Computed values

DFT (PBE) run on LaMnSi(100) surface (space group P4/nmm, No. 129), 8.0 Å thick finished: average nearest-neighbour interatomic distance = 2.552 Å, extent of the slab's atomic coordinates along the surface normal = 6.240 Å, minimum distance between any two atoms = 2.337 Å
DFT-LDA run on PbHgSe2 (space group R3m, No. 160), two-dimensional crystal, N = 3 layers (remark: doubtful) finished: ionization potential = 5.32 eV
r2SCAN meta-GGA run on PtCuAl4(100) surface (space group I422, No. 97), 12.3 Å thick finished: theoretical E_gap = 0.00 eV
revPBE+D3(BJ) run on Mg3Cu5 (space group C222, No. 21) finished: density of states within about 0.4 eV of the Fermi energy = 0.280 states/eV per atom
HSE06@PBE run on NbSeSBr2 (space group P-1, No. 2), two-dimensional crystal, 1L nanosheet finished: theoretical min. direct gap = 2.351 eV
DFT-LDA run on MoVS4 (space group P-6m2, No. 187), point defect Nb_V, sublattice concentration 1/4 finished: density of states within about 0.4 eV of the Fermi energy = 0.385 states/eV per atom, DOS spin polarization near EF = -4.47 %, total magnetization of the cell = 1.008 μ_B, largest atomic spin magnetic moment = 0.277 μ_B
HSEsol run on Pb2STe (space group R-3m), (11-20) surface, 4.4 Å film finished: theoretical E_gap = 2.08 eV
r²SCAN+D3(BJ)-ATM run on MoSSe (space group Pnma), sheet, 2 layers finished: theoretical min. direct gap = 1.636 eV